Computed values

formula, symmetry, case, functional, result
ordered Al0.25Sc0.75N, Pmmm, -, DFT-PBEsol, volume per atom 10.6 Å³/atom
H4NF Ih, -, "(0001)-plane biaxial strain: +1%, cell clamped out of plane", DFT (LDA), low-frequency dielectric constant 3.9
Re2Mo2WS10, -, "2D form, in-plane ε_xx = ε_yy = +1.2%", AM05, IP 4.73 eV
Re2MoO9, P4/mmm, -, MACE-MPA-0 (machine-learned potential), minimum optical phonon frequency ω_min at the Γ point (imaginary modes negative) -130.1 cm^-1